Computed values

compound; symmetry; theory; mean distance from the Nb site to its 6 nearest neighbours [Å]
NbPtTe4; P2/m; rev-vdW-DF2; 2.803
NbW3SSe7; Cm; r2SCAN+D3(BJ); 2.568
NbPt2Se3Te3; Cm; rev-vdW-DF2; 2.754